formula	space group	theory	volume [Å³ per atom]
Co2MnF6	#71	r2SCAN+rVV10	10.5
BaRuH8	#126	r2SCAN	10.4
RbLiY2Se4	R-3m	r2SCAN+rVV10	26.4
KRaCl3	#63	r2SCAN+rVV10	32.8